Simulation summary

PBEsol gives monoclinic BaPbAl4O8 (Pm, #6) an electron effective mass of 0.53 electron masses.
HSE06 gives monoclinic Mg3Cd3SSe5 (Cm, #8) (remark: doubtful: it includes the strain energy of another functional's geometry) an energy of mixing from Cd6SSe5 and Mg6SSe5 in the P31m structure of 5.377 meV/atom.
PET-OMAD-S (machine-learned potential) gives S_Te[0] (site 3 of 6) in rhombohedral ordered CdS0.125Se0.125Te0.75 (R3m, #160) (48-atom cell, from the pure elements) a formation energy of -0.41 eV.
PBEsol gives monoclinic CuSnSbSe3(010) surface (P21/m, #11) (10.0 Å film) a mean distance to the nearest neighbour of 2.554 Å, a distance between the film's outermost nuclei of 8.801 Å and a shortest distance between two atoms of 2.333 Å.
AM05 gives monoclinic bismuth vanadium tetraoxide(100) surface (C2, #5) (6.3 Å film) an ionization energy of 7.54 eV.
PBEsol predicts that tetragonal CrCoPt2 (I4/mmm, #139) (remark: not the ground state) has a formation energy of -0.13 eV per atom.
PBEsol gives cubic Mn3Ir (Fm-3m, #225) (remark: doubtful) a volume of 12.4 Å³ per atom.
HSE06 gives trigonal MgBeZn2Te4(11-20) surface (P3m1, #156) (8.5 Å film) an ionization energy of 5.96 eV.
PBEsol gives monoclinic LiCd2GaSe3S (Cm, #8) a hole mass (harmonic mean over directions) of 0.362 m_e, a shear modulus (Hill average) of 16.67 GPa, a Young's modulus (Hill average) of 44.66 GPa, a highest zone-centre vibration of the computed cell of 352.8 cm⁻¹, an energy of mixing from LiCd2GaS4 and LiCd2GaSe4 in the I-42m structure of 2.224 meV/atom and a Poisson's ratio (Hill average) of 0.339.
rVV10 gives a sheet of TaNi2Te3 (P21/m) (2 layers) a density of states within about 0.2 eV of the Fermi level of 0.508 states/eV per atom.
r2SCAN predicts that Ca_Mg in hexagonal Mg3Ir2CuIn3 (P-62m, #189) (1 in 9) has a density of states within about 0.4 eV of the Fermi level of 0.395 states/eV per atom.
WC gives AuCuIn4 (P4/mmm) a density of states within about 0.2 eV of the Fermi level of 0.336 states/eV per atom.